Simulation summary

Task: estimate the r2SCAN meta-GGA result for the (110) surface of PbMg7Sc16O32 [P-43m].
Answer: surface energy γ 1.65 J/m^2